Simulation summary

We ran PBEsol+D3(BJ) on ordered CaMg0.5Zn1.5 (space group No. 166) and found that its DOS near E_F (about ±0.4 eV) is 0.595 states/eV per atom.

When TaNbWRu (space group F-43m) is calculated with PET-MAD-S 1.6 (machine-learned potential), the mean atomic volume is 16 Å3/atom.